Computed values

formula  space group  system  theory  result
In3S4  Fd-3m  -  HSE  heat of formation -0.57 eV per atom
AlWMo2Nb2  Cm  -  PET-OMat-S (machine-learned potential)  isotropic shear modulus μ (Hill approximation) 62.17 GPa; Young's modulus (Voigt–Reuss–Hill average) 168.5 GPa; frequency of the highest optical mode at Γ in the computed cell 308.8 cm^-1; mixing energy relative to Mo4WAl and Nb4WAl in the C2/m structure 4.164 meV per atom; Poisson's ratio (Hill) 0.355; aggregate compressional wave velocity V_P 5.323 km s⁻¹
Pb4Ru4Y3LaSi4  Cm  -  HSE  calculated E_g 0.00 eV
γ-GaSe  R3m  Bi substituting for Ga (site 1 of 2), 1 in 14  HSE06+D3(BJ)  substitutional energy 2.32 eV